Simulation summary

We ran LAK on r2SCAN geometries on an O atom (bonded to 1 In, 1 Ga and 2 Zn; to 1 In, 1 Ga and 1 Zn without the defect; 2.15 Å from the defect) at an O vacancy (charge +2; the missing O was bonded to 1 In, 1 Ga and 2 Zn; nearest metals Zn at 1.8 Å, In at 2.1 Å, Zn at 2.5 Å, Ga at 2.7 Å and Zn at 3.1 Å) in amorphous In-Ga-Zn oxide (In:Ga:Zn = 2:1:3) (remark: such values missed their lab check; a learned potential made the glass; includes a lasting rearrangement of the glass) and found that its electric quadrupole coupling constant C_Q of the O-17 nucleus is 3.03 MHz. When a magnesium-on-boron substitution in cubic BN (defect charge of -1) is calculated with r2SCAN meta-GGA, the diagonal element of the isotropic on-site force-constant matrix of Mg is 30.6 eV/Å². We ran ωB97M-V//ωB97X-D3(BJ) on gaseous IrMeCl⁻ (singlet, rearranged, anion of: chloro(methyl)iridium) (remark: a ground state's spin is unsure) and found that its electronic energy difference (triplet minus singlet) is -0.09 eV. When tetrakis(dimethylamido)hafnium adsorbed on a full inhibitor layer of butylphosphonic acid (bound by BuPO3H2 + H* → PC4H10O3* + H2; 5.1 per nm²) on Si(100) (2×1) reconstructed surface with every dimer atom capped by one H (supercell area of 1.18 nm²) is calculated with optB88-vdW//r2SCAN+rVV10 (remark: not checked against measurements), the non-dissociative adsorption energy (negative if bound) is -0.98 eV. We ran r2SCAN with a full core hole on an O atom (of a hydroxyl; neighbours Ga at 1.90 Å (which has 4 O), Ga at 1.97 Å (5 O); H at 0.971 Å; 0.97 Å from the defect) at interstitial H (charge +1; as a hydroxyl; nearest metals Ga at 2.4 Å, Ga at 2.4 Å, Zn at 2.4 Å, Ga at 2.7 Å and Zn at 2.8 Å) in amorphous In-Ga-Zn oxide (In:Ga:Zn = 1:2:1) (remark: such values missed their lab check; a learned potential made the glass) and found that its O K-edge NEXAFS onset shift referenced to the same atom without the defect is 1.59 eV and its O K-edge XAS spectral centroid relative to that of the same atom in the absence of the defect is 0.90 eV. We ran r2SCAN meta-GGA on the B1/fcc heterointerface with TiC(001) ∥ Ir(111) (from bottom to top, interface supercell of 11:16 surface cells, strain no more than 1%, close-packed rows 4° off those of the crystal before) (remark: an idealized interface) and found that its net Q_Bader/A of the bottom TiC is 1.4 e/nm² and its top Ir net Bader charge per unit interface area is -1.4 e/nm². We ran HSE06 on r2SCAN+rVV10 geometries on Hf0.5Zr0.5O2:Al (Pca2₁, 6.25% cation-site substitution, 1.56% of O sites vacant for charge balance) (uniform cation-plane-crossing switching path through Pbcm (oxygen crosses), (001) film, ε_biax = +2%, one quasirandom Hf15Zr15Al2O63 cell) and found that its computed band gap Eg (at the transition state) is 4.76 eV. We ran optB88-vdW//rev-vdW-DF2 on the reaction AlBrCl3* → AlCl3* + Br* on Al/Sc-terminated Al3Sc(111) (remark: the same calculation in rev-vdW-DF2 missed its lab check) and found that its ETS − EIS, with the adsorbed reactant as initial state is 0.24 eV. When randomly distributed substitutional Au on Al sites in AlAu (P21/m, monoclinic) (c = 6.0/100 per lattice site, or 12% relative to Al sites only) is calculated with r2SCAN on PBEsol geometries (remark: the perfect host distorts too; a cell changed shape, which a film might not allow), the density of states at the Fermi level is 0.21 states/(eV atom). We ran PBEsol ΔSCF on r2SCAN+rVV10 geometries on a C atom (in C7H12HfNO; bonded to H, 2 C and Hf; one of 5 alike) of the adsorbed product of the step O-Hf(C5H5)(NMe2)2* + H2O → O-Hf(C5H5)(NMe2)(OH)* + HNMe2 (earlier: HfCp(NMe2)3 binds at O-H and loses NMe2 as HNMe2) on OH-terminated m-ZrO2(-111) (4.5 bridging OH nm⁻²) (surface concentration Γ = 0.75 nm⁻²) (remark: its lab check passed, but had no case like this; the product may have lower forms) and found that its C 1s XPS binding energy referred to the vacuum level of the surface before adsorption and calibrated to a single measured peak is 289.59 eV. When the reaction C4H12NSi* + H2 → C4H13NSi + H* at a full inhibitor layer of bis(dimethylamino)dimethylsilane (bound by SiMe2(NMe2)2 + H* → SiC4H12N* + C2H7N; 1.8 per nm²) on amorphous Al2O3 surface with an OH density of 7.2 nm⁻² (supercell area of 1.11 nm²) is calculated with ωB97M-V//r2SCAN+rVV10 (remark: r2SCAN+rVV10 missed its lab check on layers' densities and losses; one patch of a glass that a learned potential made; the slab has a lower form), the barrier height measured from the adsorbed state is 2.69 eV, the TS energy relative to separated reactants is 2.54 eV, the energy change of reaction from isolated reactants to adsorbed products is 1.43 eV, the overall reaction energy, separated reactants to separated products is 2.21 eV, the E(separated products) − E(separated reactants), with the surface annealed is 2.03 eV and the E_des of the gaseous product is 0.78 eV. We ran HSE06 on r2SCAN geometries on a Zn atom (bonded to 4 O; 3.75 Å from the defect) at an O vacancy (charge 0; the missing O was bonded to 1 Ga and 2 Zn; nearest metals Ga at 1.5 Å, Zn at 1.6 Å, Zn at 1.7 Å, Zn at 3.2 Å and Ga at 3.3 Å) in amorphous oxide with a metal composition of In:Ga:Zn = 1:1:2 (remark: such values missed their lab check; a learned potential made the glass) and found that its electric quadrupole interaction constant C_Q(⁶⁷Zn) is 26.9 MHz. When a pair of neutral Na and Re atoms in vacuum (classical trajectories on the repulsive branch of the lowest potential curve found, Na impinging on stationary Re, laboratory impact energy) is calculated with scalar-relativistic r2SCAN (remark: not checked against measurements), the Sn at 112 eV is 79.8 eV Å², the Sn at 337 eV is 141 eV Å², the Sn at 1123 eV is 242 eV Å² and the Sn at 3370 eV is 365 eV Å². When an O vacancy occupied by a single H atom in amorphous In-Ga-Zn-O (In:Ga:Zn = 1:3:6) (average of 8 sites, each surrounded by 1 Ga + 3 Zn) is calculated with HSE06 hybrid DFT (remark: a learned potential made the glass; not checked against measurements; leaves out levels buried in the valence band; some of its traps are shallow in r2SCAN, and may ionise in a larger cell), the EKS − E_CBM for the filled defect level, q = -1 is -1.27 eV. We ran harmonic transition-state theory on RPBE//rev-vdW-DF2 on decomposition of adsorbed CH2OH to adsorbed CH2 and adsorbed OH on the Ir(111) surface (remark: further bonds break past the saddle) and found that its log10 of the forward rate constant in s⁻¹ at 200 °C is 8.0, its log10 of the forward rate constant in s⁻¹ at 300 °C is 9.2, its log10 of the forward rate constant in s⁻¹ at 400 °C is 10.0 and its log₁₀(k_−1/s⁻¹), reverse step, per site with θ = 1 for each reacting adsorbate, T = 300 °C is 9.8. We ran ωB97X-D3(BJ) on gaseous Hf(OMe)4(PH3)⁺ (doublet, rearranged, cation of: tetramethoxo(phosphine)hafnium) and found that its Hirshfeld partial charge on hafnium is 0.83 e and its net Hirshfeld spin population at the Hf site is 0.04. We ran r2SCAN meta-GGA on a Zn atom (bonded to 4 O at 1.91 to 2.11 Å) (the lower in coupling of 2 such) in In-Zn-O in the amorphous phase (In:Zn at. ratio 1:5) (quenched sample no. 2, free of defects) (remark: such values missed their lab check; a learned potential made the glass) and found that its electric quadrupole interaction constant C_Q(⁶⁷Zn) is -19.1 MHz and its electric field gradient asymmetry parameter is 0.38. We ran r2SCAN + a Boltzmann size-effect model on InRuSc2 (P4/mmm, tetragonal) (single-crystalline, (111) top surface, in-plane current with I ⟂ [1-10], specularity parameter p = 0 at all surfaces) (remark: not checked against measurements; its bulk resistivity comes from a calculation that missed its lab check) and found that its ρ_film (5 nm, 295 K) is 21.4 uOhm cm, its ρ_film (10 nm, 295 K) is 15.7 uOhm cm and its ρ_film (20 nm, 295 K) is 12.6 uOhm cm. When a C atom (bonded to 2 O and C, and to Ni of the surface) of intact adsorbed CF3COOH on pristine NiAl(110) (surface concentration Γ = 1.08 nm⁻²) is calculated with PBEsol ΔSCF on r2SCAN+rVV10 geometries (remark: not checked against measurements), the work-function-corrected C 1s BE shift (adsorbate-free surface Φ added) relative to C bonded to 2 O and C in gas-phase CF3COOH is -4.66 eV. When 1.9 HF/nm² adsorbed on hydroxylated monoclinic HfO2(001) with an initial bridging-OH coverage of 7.6 nm⁻² (cell area 1.05 nm²) is calculated with r2SCAN+rVV10, the mean net atomic charge (Bader) before modification, surface O that gains 1 added H neighbors is -1.28 e, the mean net atomic charge (Bader) after modification, surface O with 1 added H neighbours is -1.28 e, the average initial length of the O–Hf back bonds left unbroken by the modification, for surface O atoms that bond to 1 added H is 1.985 Å and the mean d(O–Hf) of intact back bonds, post-modification, surface O with 1 added H is 2.148 Å. We ran PBEsol on rescaled r2SCAN geometries on one additional F atom incorporated in an amorphous Ta2N matrix (not ZPE-corrected, lowest-energy site of one cell, surrounding Ta atoms at 2.15, 2.19 and 2.26 Å) (remark: not checked against measurements; a learned potential made the glass) and found that its dissolution energy per atom from gaseous F2 at the most stable site is -3.19 eV. When a Ga atom (bonded to 4 O; 2.95 Å from the defect) at interstitial H (charge +1; as a hydroxyl; nearest metals In at 2.7 Å, In at 2.8 Å, In at 2.8 Å, Ga at 3.0 Å and In at 3.2 Å) in In-Ga-O in the amorphous phase (In:Ga at. ratio 3:1) is calculated with r2SCAN meta-GGA (remark: not checked against measurements; a learned potential made the glass; includes a lasting rearrangement of the glass; without the cell's charged background, about 0.2 eV higher per unit of positive charge; with the core hole its sign may differ), the initial-state contribution to the Ga 1s binding energy shift from the average over Ga atoms in the defect-free film is -0.23 eV and the initial-state Ga 1s core-level binding energy shift relative to the same atom in the defect-free structure is 0.04 eV. When Zr2CS MAX phase (DFT-r2SCAN optimised crystal structure) is calculated with r2SCAN + Boltzmann transport with a constant mean free path (remark: this method missed its lab check; so anisotropic that a polycrystal's value can lie far from the mean), the ordinary RH at 295 K (H ∥ a, low-field limit, negative if electron-like) is -22.5 ×10⁻¹⁰ m³/C, the weak-field ordinary Hall constant at 295 K for a c-axis field (positive if hole-like) is -8.93 ×10⁻¹⁰ m³/C and the directionally averaged low-field Hall coefficient R0 at T = 295 K is -18.0 ×10⁻¹⁰ m³/C. We ran r2SCAN meta-GGA on rs-Al0.75Sc0.25N doped with 18.8 cat.% Be and compensated by V_N on 6.25% of the N sites (stress-free, Al27Sc12Be9N45 SQS supercell, one configuration) (remark: not checked against measurements) and found that its unit-cell parameter a is 4.181 Å. When C15 Ni2Zr (DFT-r2SCAN optimised crystal structure) is calculated with LAK (remark: the lattice has imaginary phonons at 295 K in one or more functionals), the ballistic conductance per unit area across the (001) plane is 0.581 ×10¹⁵ S/m², the ballistic conductance per unit area across the (110) plane is 0.618 ×10¹⁵ S/m² and the ballistic conductance per unit area across the (111) plane is 0.632 ×10¹⁵ S/m². When one Ti atom on free-standing monolayer 1H-WS2 with two neighbouring empty S columns (at the transition state for passing through) is calculated with r2SCAN+rVV10, the deformation energy of the sheet is 4.75 eV. We ran HSE06 hybrid DFT on an arsenic-on-silicon substitution next to a carbon-on-oxygen substitution in α-quartz SiO2 (P3221, trigonal) (charge 0, spin 1/2, about C1 symmetry, nucleus: As with 2 O at 1.79 to 1.80 Å and 1 C at 1.89 Å, part of the defect, 1.89 Å from the atom with the most spin) (remark: the isotropic part lacks core polarization; in a test radical the isotropic part was over 25% off the all-electron value) and found that its arsenic-75 hyperfine tensor eigenvalue with the smallest absolute value is 1.68 MHz, its arsenic-75 hyperfine tensor eigenvalue with the middle absolute value is 19.0 MHz and its ⁷⁵As A-tensor principal value A3 (ordered by increasing magnitude) is -39.3 MHz. We ran DFT (PBEsol) on Ag_6 cluster on the bare buckled-dimer Ge(100) surface in its p(2×2) cell (best structure from the search, no reaction with the substrate) (remark: the same calculation in r2SCAN+rVV10 missed its lab check; may include a change of the surface itself) and found that its binding energy per atom relative to isolated adatoms (positive = bound) is 0.55 eV. When a lattice N atom given an initial recoil energy in AlN (P63mc, hexagonal) (WZ, 4 bonds to Al, 192-atom cell, 0 K, knock-on ≈3° off [0001], 69° from head-on with a bonded atom, impact parameter b = 0.2 Å to Al 3.1 Å ahead, E_PKA = 74 eV, single run) is calculated with r2SCAN molecular dynamics, the kinetic energy of the primary knock-on atom at 25.91 fs is 5.88 eV, the kinetic energy of the primary knock-on atom at 38.98 fs is 0.78 eV, the kinetic energy of the primary knock-on atom at 60.11 fs is 0.79 eV, the kinetic energy of the primary knock-on atom at 86.79 fs is 0.31 eV, the kinetic energy of the primary knock-on atom at 131.58 fs is 1.02 eV and the kinetic energy of the primary knock-on atom at 195.49 fs is 0.34 eV. We ran ωB97M-V/C-PCM//B3LYP-D4 on aqueous Si-O scission with OH⁻ as the etching species (Si(OH)2F-OSiH3 cluster for SiO2) (1 further explicit water, etchant at 1 mol/L, associative path) (remark: this method missed its lab check; the change with temperature is unreliable; with so few waters the separated reactants lie too high, so the etchant seems too reactive) and found that its per-bond log10 TST rate (rate in s⁻¹) for 1 M etchant at T = 80 °C is 6.2. When a periodic (111) heterostructure of alternating SrTiO3 and LaAlO3 perovskite layers (2 and 2 cation planes in turn, stress-free, space group P1, pseudocubic axes a ≤ b ≤ c, single domain at 0 K and fixed strain) is calculated with DFT (PBEsol) (remark: the same calculation in r2SCAN+rVV10 missed its lab check; functionals give different space groups; the cell is polar, so this may be a frozen ferroelectric's response; omits the quantum motion that keeps real SrTiO3 non-polar), the out-of-plane dielectric constant between fields of ±1 MV/cm is 46.1, the polarization induced by 1 MV/cm (normal to the layers, in the stiffer sense) is 3.89 μC/cm², the energy density stored at 1 MV/cm (normal to the layers, in the stiffer sense) is 1.92 J/cm³, the polarization induced by 1 MV/cm (normal to the layers, in the softer sense) is 4.09 μC/cm² and the energy density stored at 1 MV/cm (normal to the layers, in the softer sense) is 2.07 J/cm³. When the reaction [Pd(OH)3(H2O)]⁻(aq) ⇌ [Pd(OH)4]²⁻(aq) + H⁺(aq) is calculated with r2SCAN-D4/SMD//B3LYP-D4 with no outer waters and a literature proton hydration energy (remark: the same calculation in ωB97M-V/SMD missed its lab check; the method's mean absolute error on like measurements is 4.0 log units), the pKa value at 25 °C is 13.6.